* Nb (niobium metal), Hf on a lattice site, 1 in 32: PET-MAD-S 1.6 (machine-learned potential) substitution energy E_sub 0.09 eV
* TiNi3As4 [P-3m1], Hf atom occupying a Ti lattice site, 1 in 4: PBE (remark: doubtful: it includes the strain energy of another functional's geometry) substitution energy E_sub -0.07 eV
* MgCNi3 [R-3m], N atom occupying a C lattice site, 1 in 7: PBE substitution energy E_sub -0.20 eV
* GeC3O8 [C2], B atom occupying a C lattice site (site 2 of 2), 1 in 6: LDA (remark: doubtful: it includes the strain energy of another functional's geometry) substitution energy E_sub -2.67 eV